Co4ZrTaSi4 (Cmmm), +1.6% biaxial strain in the (001) plane by PBEsol -> volume 13.0 Å³/atom
hexagonal Al3PAs2 (P6_3mc, No. 186), -2% axial strain in the [1-100] direction by LDA -> calculated smallest direct gap 1.742 eV
tetragonal AsTe3 (P4/mmm, No. 123) by HSE06 -> calculated band gap 0.00 eV
Heusler TiPd2Sn (Fm-3m, No. 225) by vdW-DF3-opt2 -> density of states within about 0.2 eV of the Fermi level 0.613 states/eV per atom, mean Fermi velocity 3.479 10⁵ m/s
orthorhombic rubidium sodium hydride RbNa2H3 (Immm, No. 71), constrained to the CsNa2H3 lattice by PBEsol (remark: without LO-TO splitting) -> highest zone-center phonon frequency 902 cm-1
rhombohedral strontium cobalt fluoride SrCoF6 (R-3m, No. 166), +2.25% axial strain in the [1-100] direction by LDA+U -> net magnetic moment 0.62 μB/atom
tetragonal HfZn intermetallic (P4/mmm, No. 123), constrained to the TiZn lattice by PBEsol -> density of states within about 0.2 eV of the Fermi level 0.712 states/eV per atom, mean Fermi velocity 5.278 10⁵ m/s, Drude plasma energy (mean over directions) 6.684 eV, Drude plasma energy (in the basal plane) 7.399 eV, Drude plasma energy (along c) 4.952 eV, resistivity times mean free path, ρλ (mean over directions) 7.158 10⁻¹⁶ Ω m²
orthorhombic Ta4Au intermetallic (Fmmm, No. 69), -2% equibiaxial strain in (010) by r2SCAN -> lowest optical phonon at the zone centre (negative if imaginary) 18.27 cm⁻¹
Nb2Mo3N5 (P-6m2) by r2SCAN -> density of states within about 0.2 eV of the Fermi level 0.397 states/eV per atom
trigonal Rh3P3I5Cl (P31m, No. 157) by HSE06+D3(BJ) -> calculated band gap 0.56 eV
tetragonal Sc3CoPt2 intermetallic (P4/mmm, No. 123) by PBEsol -> bulk modulus 142 GPa
cubic rubidium strontium iridium hydride RbSrIrH6 (F-43m, No. 216) by PBEsol -> shear modulus (Hill average) 15.50 GPa, Young's modulus (Hill average) 40.55 GPa, elastic constant C11 60.73 GPa, elastic constant C12 22.54 GPa, elastic constant C44 13.47 GPa
triclinic Hg2SiSe3S (P1, No. 1) by WC (remark: doubtful: it includes the strain energy of another functional's geometry) -> formation energy -0.33 eV/atom
orthorhombic zirconium germanate (ZrGeO4) (Cmmm, No. 65) by r2SCAN -> formation energy -2.71 eV/atom
MgCd3Zn3S7 (R3m) by PBEsol -> hole mass (harmonic mean over directions) 0.424 m_e, shear modulus (Hill average) 22.43 GPa, Young's modulus (Hill average) 60.44 GPa, elastic constant C11 99.62 GPa, elastic constant C12 48.02 GPa
monoclinic MgH4O2Br2 (C2/m, No. 12), constrained to the MgH4O2I2 lattice by PBEsol -> lowest optical phonon at the zone centre (negative if imaginary) 31.64 cm⁻¹, mean electronic relative permittivity 2.484, long-wavelength refractive index (mean over directions) 1.576